Sn2NbS6, neutral S vacancy (next to 1 Nb and 2 Sn) in a sheet, supercell of 27 atoms by optB88-vdW (remark: doubtful) -> electron work function 5.9 eV
In2PdLa3Mg3, (10-10)-cut slab, ~13 Å thick, indexed on the ordered crystal's axes by optB86b-vdW -> electron work function 3.2 eV
C14 Laves phase ScTc2 in P63/mmc, (10-10) surface, 4.5 Å film by r²SCAN+SOC -> electron work function 3.7 eV
AlSr in R-3m, (11-20) slab, t_film = 11.2 Å by r²SCAN+rVV10 -> electron work function 3.2 eV